{"formula": "RhCl(PF3)2 adsorbed on Al/Rh-terminated RhAl(110)", "xc": "optB88-vdW//rev-vdW-DF2", "remark": "the same calculation in rev-vdW-DF2 missed its lab check on binding energies; some starts fell apart, so it may be short-lived", "free energy of adsorption with harmonic vibrational contributions at 200 °C and 10 Pa [eV]": -1.76, "free energy of adsorption with harmonic vibrational contributions at 300 °C and 10 Pa [eV]": -1.48, "free energy of adsorption with harmonic vibrational contributions at 400 °C and 10 Pa [eV]": -1.21}
{"formula": "CHC adlayer on the Si-terminated NiSi2(111) surface", "case": "1.15 nm² surface supercell", "xc": "r2SCAN+rVV10//rev-vdW-DF2", "remark": "not checked against measurements; the surface itself rearranges", "average formation energy per adsorbed species at 6.1 per square nanometre, relative to CH4 and H2 in the gas phase [eV]": 3.83, "average formation energy per adsorbed species at 7.8 per square nanometre, relative to CH4 and H2 in the gas phase [eV]": 3.90, "average formation energy per adsorbed species at 8.7 per square nanometre, relative to CH4 and H2 in the gas phase [eV]": 3.95, "average formation energy per adsorbed species at 13.0 per square nanometre, relative to CH4 and H2 in the gas phase [eV]": 4.25}
{"formula": "bare (0001) surface of α-Al2O3", "case": "surface Al atom (bonded to 3 O, and to Cl of the adsorbate; 0.3 Å above the adsorbate-free surface's top heavy atom) beside reacted GeCl4 (split into Cl3Ge (on Al and O) and Cl (on Al)), coverage = 0.73/nm2", "xc": "r2SCAN+rVV10", "remark": "other products may be lower", "distance from Al to its nearest bonded O neighbour [Å]": 1.70, "maximum bond distance r_max(Al–O) [Å]": 1.72, "Al(surface)-Cl(adsorbate) bond distance [Å]": 2.40}
{"formula": "non-crystalline In–Ga–Zn oxide with [In]:[Ga]:[Zn] = 1:2:1", "case": "O atom (bonded to 3 Zn at 1.89 to 1.94 Å), non-defective cell, melt-quench realization 3", "xc": "r2SCAN with semicore states", "remark": "such values missed their lab check; a learned potential made the glass", "¹⁷O quadrupole coupling C_Q (eQV_zz/h) [MHz]": 3.32}
{"formula": "β-Si3N4", "case": "Mn replacing Si (Mn(Si)), M_tot = 3 μ_B at q = 0, M_tot = 4 μ_B at q = -1", "xc": "HSE06 + one-dimensional multiphonon theory", "remark": "from an extrapolated curve; other routes probably dominate; such values missed their lab check badly, and real capture can be far faster", "direct nonradiative multiphonon hole capture cross section at room temperature, initial charge state -1 [cm²]": 8.2e-15, "direct nonradiative multiphonon hole capture cross section at T = 150 K, initial charge state -1 [cm²]": 1.3e-14, "direct nonradiative multiphonon hole capture cross section at T = 450 K, initial charge state -1 [cm²]": 7.7e-15, "nonradiative hole capture coefficient at room temperature, direct multiphonon emission, for a centre initially in charge state -1 [cm³/s]": 9.5e-08, "apparent activation energy Eσ for hole capture at charge -1, from the cross-section near 300 K [eV]": -0.01}
{"formula": "underdense amorphous InGaZnO4 of density 5.24 g/cm³", "case": "Ga atom (with a share of the trapped electrons; neighbours O at 1.86, 1.89 and 1.91 Å; nearest metal Ga at 2.57 Å; 1.57 Å from the defect) at an O vacancy (charge 0; the missing O was bonded to 2 Ga and 1 Zn; nearest metals Ga at 1.4 Å, Ga at 1.6 Å, Zn at 2.2 Å, Ga at 3.3 Å and In at 3.3 Å)", "xc": "LAK ΔSCF on r2SCAN geometries", "remark": "not checked against measurements; a learned potential made the glass", "Ga 2p core-level binding energy shift relative to the Ga average in the defect-free film [eV]": -0.40}
{"formula": "Ir(7 7 5)", "sg": "Fm-3m", "case": "unreconstructed (111) vicinal", "xc": "LDA on rescaled PBEsol geometries", "remark": "not checked against measurements", "surface energy per unit area [J/m²]": 3.04}
{"formula": "gas-phase ion-pair formation e⁻ + SeMe(vinyl) → SeMe⁻ + C2H3⁺ + e⁻", "xc": "r2SCAN-D4//ωB97X-D3(BJ)", "remark": "not checked against measurements", "thermochemical threshold at 0 K [eV]": 10.08}
{"formula": "Ge–O bond breaking by HF(aq) in the oxide of SiGe modeled as a GeF3-OSiH3 cluster", "case": "with 3 extra explicit water molecules and 1 M etchant, via an associative route", "xc": "PBE0-D3(BJ)/SMD//B3LYP-D4", "remark": "this method missed its lab check; the change with temperature is unreliable", "log10 of the Eyring rate constant per bond (s⁻¹) at 80 °C and 1 M etchant": 6.3}
{"formula": "Ti3/H-Si(111), with one H on every top Si atom", "case": "lowest-energy configuration found, surface reaction allowed", "xc": "rev-vdW-DF2", "remark": "the same calculation in r2SCAN+rVV10 missed its lab check; it reacts with the surface, and a lower structure may well be missing", "Eb = [n E_adatom/slab − E_cluster/slab − (n − 1) E_slab]/n [eV]": 1.82, "formation energy per atom with respect to bulk metal [eV]": 0.91, "binding energy per atom relative to free atoms (positive = bound) [eV]": 4.47}
{"formula": "free-standing SnO2 in the rutile structure (P42/mnm, (101) slab, thickness = 7 cation layers)", "case": "without adsorbed species", "xc": "r2SCAN+rVV10", "remark": "this method missed its lab check", "surface relaxation of the metal-layer spacing d_1,2 compared with the bulk crystal (first layer outermost, mean of both surfaces) [%]": -1.7, "surface relaxation of the metal-layer spacing d_2,3 compared with the bulk crystal (first layer outermost, mean of both surfaces) [%]": 0.5, "surface relaxation of the metal-layer spacing d_3,4 compared with the bulk crystal (first layer outermost, mean of both surfaces) [%]": -0.1}
{"formula": "gas-phase reaction SbMe2(SH) → SbMe2 + SH", "xc": "a collision-limit estimate on ωB97M-V//PBE0-D3(BJ)", "remark": "not checked against measurements", "log10 of an upper bound on the high-pressure rate constant in s⁻¹ at 200 °C": -12.2, "log10 of an upper bound on the high-pressure rate constant in s⁻¹ at 300 °C": -7.1, "log10 of an upper bound on the high-pressure rate constant in s⁻¹ at 400 °C": -3.5}
{"formula": "rearrangement of adsorbed Ta(NH)I2 to adsorbed Ta(HI)NI on the N-terminated (10-11) surface of ε-TaN", "xc": "harmonic transition-state theory on RPBE//rev-vdW-DF2", "lg(k_fwd/s⁻¹) at 200 °C": -12.7, "lg(k_fwd/s⁻¹) at 300 °C": -8.1, "lg(k_fwd/s⁻¹) at 400 °C": -4.8, "log₁₀ of the backward rate constant kb (s⁻¹) at 300 °C": 7.4}
{"formula": "an O vacancy near the interface of amorphous HfO2 on amorphous SiO2", "case": "2.0 Å into the amorphous HfO2 from interface 1, total charge 0, reaction: among the atoms of the O vacancy + H2, a step that breaks Hf-H, Hf-O, Hf-H, Hf-O, Hf-O and Hf-H and forms Hf-O, Hf-H, Hf-O, Hf-O, Hf-O, Hf-O, Hf-H, Hf-H and O-Si", "xc": "r²SCAN", "remark": "one path at one site in one model; may include a change elsewhere in the stack; not checked against measurements", "energy of the final state with respect to the neutral site plus free H2 [eV]": -0.99}
{"formula": "gaseous Nb(NtBu)F⁻", "case": "quartet, anion of: (tert-butylimido)fluoroniobium", "xc": "ωB97M-V//ωB97X-D3(BJ)", "remark": "the doublet is spin-contaminated, so the true gap may differ much; a ground state's spin is unsure", "electronic spin-state splitting E_doublet − E_quartet [eV]": 0.08}
{"formula": "a-SiBCN (8 at.% H, Si28B24N54C8H10 supercell)", "case": "reaction B-C + NH3 → B-NH2 + H-C of one molecule with one B-C bond, at one 1.72 Å bond picked for a low transition state, with the attacked B bonded to 1 N and 2 C, and the leaving C to 4 B at angles of 87°, 109° and 119° to the bond, in the product", "xc": "r2SCAN+rVV10", "remark": "the glass is a bond-switching model", "d(B–C) between the attacked and leaving atoms [Å]": 2.93, "distance of the molecule's nitrogen atom from the attacked boron atom [Å]": 1.41, "d(N_molecule–H_transferred) [Å]": 2.22, "d(C_leaving–H_transferred) [Å]": 1.11}
{"formula": "gas-phase dissociative electron attachment e⁻ + TaCl5(PMe3) → TaCl4(PMe3)⁻ + Cl", "xc": "PBE0-D3(BJ)//ωB97X-D3(BJ)", "remark": "not checked against measurements", "thermochemical threshold at 0 K [eV]": 2.01}
{"formula": "clean (010)-oriented NiSi surface (Pnma convention, b shorter than a and c)", "case": "Si atom (bonded to 2 H and 2 Cl, and to Si of the surface) of intact adsorbed SiH2Cl2, coverage = 0.89/nm2", "xc": "r2SCAN ΔSCF on r2SCAN+rVV10 geometries", "remark": "not checked against measurements; the thin slab distorts; the surface is metastable, as it has a lower form; at best metastable, as a reacted form is lower", "Si 2p3/2 CLS (reference: Si bonded to 2 H and 2 Cl in SiH2Cl2 gas, adsorbate-free surface WF added) [eV]": -3.52, "initial-state Si 2p3/2 binding-energy shift vs. Si bound to 2 H and 2 Cl in SiH2Cl2(g), with the adsorbate-free surface's work function added [eV]": -0.10, "final-state (screening) part of the Si 2p3/2 shift (relative to Si bonded to 2 H and 2 Cl in gaseous SiH2Cl2, after adding the adsorbate-free surface's work function) [eV]": -3.42}
{"formula": "gas-phase electron-impact dissociative ionization ReCl2 + e⁻ → Cl⁺ + ReCl + 2e⁻", "xc": "CCSD(T)//ωB97X-D3(BJ)", "remark": "not checked against measurements; a ground state's spin is unsure", "thermochemical threshold at 0 K [eV]": 17.32}
{"formula": "SiH2I2/H/Si0.5Ge0.5(100)-(2×1) with 1 ML H, i.e. one H per surface dimer atom", "case": "associative (non-dissociative) adsorption at 0.82 nm⁻²", "xc": "rev-vdW-DF2//r2SCAN+rVV10", "remark": "not checked against measurements; one random arrangement of the alloy", "E_slab+ads − E_slab − E_ads,free [eV]": -0.38}
{"formula": "an isolated pair of neutral As and Ag atoms", "case": "lowest electronic state found, classical scattering by the repulsive part of the potential, by centre-of-mass energy", "xc": "scalar-relativistic Hartree-Fock", "remark": "not checked against measurements", "cross section for momentum transfer at an energy of 100 eV [Å²]": 4.52, "cross section for momentum transfer at an energy of 300 eV [Å²]": 2.93, "cross section for momentum transfer at an energy of 1000 eV [Å²]": 1.60, "cross section for momentum transfer at an energy of 3000 eV [Å²]": 0.841}
{"formula": "gas-phase abstraction Ru(C6H6)(chd) + NH2 → Ru(cyclo[CH2CHCHCHCHCH])(C6H6) + NH3", "case": "chd: 1,3-cyclohexadiene", "xc": "PW6B95-D3(BJ)//ωB97X-D3(BJ)", "remark": "the same calculation in ωB97M-V missed its lab check on activation energies", "enthalpy of activation at 298 K (doublet pathway, from separated reactants) [kJ mol⁻¹]": 1.4}
{"formula": "amorphous SiO2 with 4.1 OH/nm²", "case": "reaction O-H* + BuCN → O-(BuCN·H)* (BuCN = pentanenitrile), supercell area 1.45 nm², p_gas = 10 Pa", "xc": "transition-state theory on HSE06-D3(BJ)//r2SCAN+rVV10", "remark": "r2SCAN+rVV10 missed its lab check on sticking probabilities; a lower path may exist; one patch of a glass that a learned potential made; the product can fall back, so it assumes a further step that takes 1 s; the slab has a lower form", "log10 of the site-normalised net rate (s⁻¹) at 150 °C, parallel reactions not considered": -10.8, "log10 of the site-normalised net rate (s⁻¹) at 250 °C, parallel reactions not considered": -10.8, "log10 of the site-normalised net rate (s⁻¹) at 350 °C, parallel reactions not considered": -11.4, "log10 of the site-normalised net rate (s⁻¹) at 450 °C, parallel reactions not considered": -11.9}
{"formula": "amorphous In-Ga-Zn oxide (In:Ga:Zn = 2:1:1)", "case": "O atom (bonded to 2 In and 1 Ga; 2.81 Å from the defect) at an O vacancy holding two H (charge +2; as one H on metal and a hydroxyl; the missing O was bonded to 3 In and 1 Zn; nearest metals Zn at 1.8 Å, In at 2.1 Å, In at 2.4 Å, In at 2.4 Å and Ga at 3.8 Å)", "xc": "HSE06 on r2SCAN geometries", "remark": "such values missed their lab check; a learned potential made the glass", "¹⁷O quadrupole coupling C_Q (eQV_zz/h) [MHz]": 5.76}